Simulation summary

With r²SCAN+rVV10, we obtain for orthorhombic Ni2Se in Cmcm, #63 a V/N of 15.3 Å^3/atom.
With hybrid DFT (HSE06), we obtain for monoclinic Tl2MnSiS4 in C2/c, #15 a calculated bandgap energy of 2.92 eV.